First-principles data

When a Hg-on-Al substitution in KAg2AlF6 [R-3, rhombohedral] (1 in 4) is calculated with DFT-PBEsol, the net μ_spin per cell is 1 μ_B and the largest single-site spin moment (m_max) is 0.146 μ_B.

When a Ge-on-Sb substitution in Th3P4-type U3Sb4 (12.5% Ge) is calculated with r²SCAN+SOC (remark: doubtful: the moment doesn't fit the electron count, so bands are partly filled on this k-mesh), the net μ_spin per cell is 11.91 μ_B, the largest single-site spin moment (m_max) is 2.051 μ_B and the largest single-atom μ_orb (magnitude) is 1.371 μ_B.

We ran DFT-r2SCAN on S substituting for N in Y4AlSiNO8 [P21/c] (1 in 4) and found that its net μ_spin per cell is 1 μ_B and its largest single-site spin moment (m_max) is 0.065 μ_B.

When a Li-on-Sc substitution (site 1 of 2) in Sc2S3 [Fddd, orthorhombic] (1 in 16) is calculated with r²SCAN+rVV10 (remark: doubtful: the moment doesn't fit the electron count, so bands are partly filled on this k-mesh), the net μ_spin per cell is 1.268 μ_B and the largest single-site spin moment (m_max) is 0.246 μ_B.

When Sb substituting for Te (next to 2 Cd and 2 Mg) in Mg3CdTe4 [P-4m2] (1 in 16) is calculated with r²SCAN+D3(BJ) (remark: doubtful), the net μ_spin per cell is 0.333 μ_B and the largest single-site spin moment (m_max) is 0.108 μ_B.

When a neutral N vacancy (4-fold site) in Al3NP2 [P3m1, trigonal] (36-atom cell) is calculated with MS0, the net μ_spin per cell is 1.001 μ_B and the largest single-site spin moment (m_max) is 0.054 μ_B.

When an Au-on-Hg substitution (site 4 of 4) in Hg7STe6 [I-4m2, tetragonal] (1 in 14) is calculated with DFT (LDA) (remark: doubtful), the net μ_spin per cell is 0.001 μ_B and the largest single-site spin moment (m_max) is 0.000 μ_B.

We ran DFT-PBEsol on an O-on-F substitution (next to 8 F, 1 La, 1 Na and 2 Sr) in NaSrLaF6 [P3, trigonal] (5.56% O) and found that its net μ_spin per cell is 1 μ_B and its largest single-site spin moment (m_max) is 0.868 μ_B.

We ran r²SCAN+rVV10 on In substituting for Ti in Ruddlesden–Popper Sr3Ti2O7 [I4/mmm] (1 in 8) and found that its net μ_spin per cell is 1 μ_B and its largest single-site spin moment (m_max) is 0.113 μ_B.

We ran DFT-r2SCAN on a Fe-on-Cu substitution in NbWMoCu [F-43m, cubic] (1 in 8) (remark: doubtful: the moment doesn't fit the electron count, so bands are partly filled on this k-mesh) and found that its net μ_spin per cell is 1.865 μ_B and its largest single-site spin moment (m_max) is 2.461 μ_B.

We ran DFT-r2SCAN on a neutral Cl vacancy in Na2H4AlO4Cl [P4/nmm, tetragonal] (48-atom cell) and found that its net μ_spin per cell is 1 μ_B and its largest single-site spin moment (m_max) is 0.019 μ_B.

When Cu substituting for In in corundum-type In2O3 [R-3c] (25% Cu) is calculated with WC, the net μ_spin per cell is 2 μ_B and the largest single-site spin moment (m_max) is 0.921 μ_B.

We ran DFT-PBEsol on a neutral La vacancy (next to 3 F) in La2Se2HF [P-6m2] (24-atom cell) (remark: doubtful: the moment doesn't fit the electron count, so bands are partly filled on this k-mesh) and found that its net μ_spin per cell is 0.554 μ_B and its largest single-site spin moment (m_max) is 0.053 μ_B.

We ran r²SCAN+D3(BJ) on a Re-on-Ge substitution in scheelite ZrGeO4 (1 in 8) and found that its net μ_spin per cell is 1 μ_B and its largest single-site spin moment (m_max) is 0.503 μ_B.

When a neutral K vacancy (site 2 of 2) in K4Hf5O12 [P-3m1, trigonal] (42-atom cell) is calculated with DFT-PBEsol (remark: doubtful: the moment doesn't fit the electron count, so bands are partly filled on this k-mesh), the net μ_spin per cell is 0.739 μ_B and the largest single-site spin moment (m_max) is 0.167 μ_B.

When a neutral Zn vacancy (site 2 of 2) in Mg3Zn4O7 [Imm2] (28-atom cell) is calculated with MS1, the net μ_spin per cell is 2 μ_B and the largest single-site spin moment (m_max) is 0.390 μ_B.

When an As-on-O substitution (1-fold site) in a sheet of ZrW2O8 (1 in 24) is calculated with r²SCAN+rVV10, the net μ_spin per cell is 1 μ_B and the largest single-site spin moment (m_max) is 0.387 μ_B.

When a Cs-on-Ba substitution (22-fold site) in Ba3In2O6 [I4/mmm, tetragonal] (1 in 9) is calculated with DFT-PBEsol (remark: doubtful), the net μ_spin per cell is 0.169 μ_B and the largest single-site spin moment (m_max) is 0.157 μ_B.

When a Sb-on-Mg substitution in MgLaNO [Pca21, orthorhombic] (1 in 8) is calculated with AM05 (remark: doubtful: the moment doesn't fit the electron count, so bands are partly filled on this k-mesh), the net μ_spin per cell is 0.817 μ_B and the largest single-site spin moment (m_max) is 0.251 μ_B.

When a Cr-on-vanadium substitution in Mg3VO4 [Pm-3m, cubic] (1 in 4) is calculated with PBEsol+SOC, the net μ_spin per cell is 0.997 μ_B, the largest single-site spin moment (m_max) is 3.413 μ_B and the largest single-atom μ_orb (magnitude) is 0.036 μ_B.

We ran r²SCAN+rVV10 on a N-on-C substitution (site 6 of 8) in TiSi7C8 [Cm, monoclinic] (1 in 16) (remark: doubtful: the moment doesn't fit the electron count, so bands are partly filled on this k-mesh) and found that its net μ_spin per cell is 0.826 μ_B and its largest single-site spin moment (m_max) is 0.254 μ_B.

When a neutral O vacancy (next to 1 H) in H2CuFe2As2O10 [P-1, triclinic] (34-atom cell) is calculated with DFT-r2SCAN (remark: not the ground state; doubtful: the cells may be in different spin or electronic states, so their differences needn't come from the stated change), the net μ_spin per cell is 20 μ_B.

We ran DFT (LDA) on a neutral Cl interstitial in Cd3AsCl2Br [Pm] (28-atom cell) (remark: doubtful) and found that its net μ_spin per cell is 0.333 μ_B and its largest single-site spin moment (m_max) is 0.109 μ_B.

When a neutral Mg vacancy (site 2 of 3) in Mg3CdZn2S6 [Cm, monoclinic] (36-atom cell) is calculated with DFT-r2SCAN, the net μ_spin per cell is 2 μ_B and the largest single-site spin moment (m_max) is 0.293 μ_B.